LaCaCsCl6 in P312 by r2SCAN → lowest optical phonon frequency at Γ (imaginary shown as negative) 29.95 1/cm, direction-averaged optical dielectric constant 2.373, direction-averaged n(0) 1.541, n_e − n_o -0.058
SnGe in P-3m1 by SCAN → mean atomic volume 28.6 Å³/atom
CuLaO2 in P63/mmc by PBEsol → electron band mass 0.83 mₑ
orthorhombic CuGeO3 by r2SCAN+D3(BJ) (remark: not the ground state) → maximum local spin moment 0.713 μB